Computed values

r2SCAN+rVV10 predicts that iron at the tungsten position in Ni2MoW in P4/mmm, tetragonal (1 out of 8) has a substitution energy of 0.06 eV.
HSE06 predicts that zinc at the aluminum position in SnAlMg4 in P4/mmm, tetragonal (1 out of 4) (remark: doubtful: it includes the strain energy of another functional's geometry) has a substitution energy of -0.09 eV.
PBEsol gives Hg3TeSe2 in Cmc2_1, orthorhombic an elastic Debye temperature of 140.1 K.
SevenNet-l3i5 (machine-learned potential) predicts that IrMn2Si in F-43m, cubic has a bulk modulus of 231 GPa.
PBEsol predicts that a neutral nickel antisite on the vanadium site in Ni3VSe4 in P-43m, cubic (32-site supercell, all Δμ = 0 relative to the elemental phases) has a defect formation energy of 1.53 eV.
r2SCAN predicts that a (11-20)-oriented BiSnCuAu surface in P3m1, trigonal (thickness t = 6.5 Å) has a work function of 4.50 eV.
optB86b-vdW predicts that a neutral ruthenium antisite on the iridium site (next to 12 Ir) in Ir7Ru in Fm-3m, cubic (32 atoms/cell) has a density of states within about 0.4 eV of the Fermi level of 0.965 states/eV per atom.
HSE06 predicts that a (010)-oriented Al2Ru3Ti surface in Cmmm, orthorhombic (thickness t = 6.3 Å) has a work function of 4.70 eV.
v2-sregTM predicts that SnPd2Ca in P6_3/mmc, hexagonal has a density of states within about 0.4 eV of the Fermi level of 0.506 states/eV per atom.
r2SCAN+SOC predicts that Mg substituting for Zn in La2Rh3ZnP4 in P-4m2 (1 in 4) has a density of states within about 0.4 eV of the Fermi level of 0.358 states/eV per atom.
HSE06 predicts that Zn2Mg2Se3Te in Cm, monoclinic has a calculated band gap of 2.40 eV.
r2SCAN predicts that a (100) film of PtSr2Ba3 (~9 Å thick, indexed on the ordered crystal's axes) has a work function of 2.46 eV.
HSE06 predicts that bismuth at the germanium position (next to 4 Mo and 2 Ni) in MoNi2Ge3 in Pmc2_1, orthorhombic (1 out of 12) has a density of states within about 0.4 eV of the Fermi level of 0.227 states/eV per atom.
PBEsol predicts that the (100) surface of ZrNi2Cu in I4/mmm (5.7 Å film) has a calculated band gap of 0.00 eV.
HSE06 predicts that the (0001) surface of Hg in P63/mmc (13.3 Å film) has a calculated band gap of 0.00 eV. In experiments on bulk Hg (solid), the band gap is 0 eV (a metal, no gap).
LDA gives mercury at the gallium position (site 2 of 2) in Ga2In3P4As in Cm, monoclinic (1 out of 6) (remark: doubtful: it includes the strain energy of another functional's geometry) a substitution energy of 1.43 eV.